As replacing Hf in HfO₄Zr (Cmmm, no. 65) was studied in hybrid DFT (HSE06) (remark: this method missed its lab check), where its most positive thermodynamically stable charge state equals 1 e and its lowest stable charge state equals -1 e.